First-principles data

compound	space group	system	experiment	method	remark	result
wurtzite SiC	-	N_C	SiC (4H, P63mc): defect level below the conduction band = 124 meV, or 0.124 eV (for N, donor, cubic-like site, photoluminescence); SiC (6H, P63mc): defect level below the conduction band = 142.4 meV (for N, donor, k2 site)	DD-RSH-CAM	further charges may be stable	(+/0) donor level above the valence band 3.39 eV; donor ionization energy (+/0) 0.05 eV
AgIn3P2Se2	No. 115	In_Ag	-	r²SCAN+rVV10 with HSE06 band edges	further charges may be stable	(2+/+) double donor level above the valence band 0.90 eV; (2+/+) double donor level below the conduction band 0.04 eV; (+/0) donor level above the valence band 0.93 eV; donor ionization energy (+/0) 0.01 eV
BaHgSe2	Pmc21	Ba on Hg's site, site 2b at 0.5 0.14 0.51	-	DD-RSH-CAM	-	(2+/+) double donor level above the valence band 0.10 eV; (2+/+) double donor level below the conduction band 1.80 eV; (+/0) donor level above the valence band 0.33 eV; donor ionization energy (+/0) 1.57 eV
SrV2O6	No. 12	Sr_i	-	r²SCAN with HSE06 band edges	further charges may be stable; The perfect crystal gains by a distortion that a defect or a carrier set off in another calculation, so it is probably unstable at 0 K, and these numbers are for the undistorted form	(2+/+) double donor level above the valence band 3.05 eV; (2+/+) double donor level below the conduction band 0.95 eV
baddeleyite-type HfO2	-	Ca_Hf-Lu_Hf pair	-	PBE0	the host may rearrange around Ca_Hf–Lu_Hf(0); the host may rearrange around Ca_Hf–Lu_Hf(-1)	acceptor ionization energy (0/−) 1.22 eV
BaSr2O3	No. 71	La_Sr	-	r²SCAN with HSE06 band edges	-	(+/0) donor level above the valence band 3.92 eV; donor ionization energy (+/0) 0.01 eV
quartz (SiO2)	No. 154	As_Si	-	DD-RSH-CAM	-	(+/0) donor level above the valence band 6.81 eV; donor ionization energy (+/0) 4.13 eV; acceptor ionization energy (0/−) 6.85 eV; (0/−) acceptor level below the conduction band 4.09 eV
Sr7Hf(BO3)6	No. 148	O_i	-	r²SCAN with HSE06 band edges	further charges may be stable	acceptor ionization energy (0/−) 2.19 eV; (0/−) acceptor level below the conduction band 3.93 eV; (−/2−) double acceptor level above the valence band 2.69 eV; (−/2−) double acceptor level below the conduction band 3.44 eV